First-principles data

At the optB88-vdW level, Al3PAs2 [I-4m2] (remark: without LO-TO splitting) shows a highest-frequency Γ mode without LO–TO splitting of 423 cm-1.
At the PBEsol level, Cs2SiP2 [Ibam] ([010] axis strained by -1.5%, remaining dimensions unchanged) shows an electron effective mass of 0.55 m₀.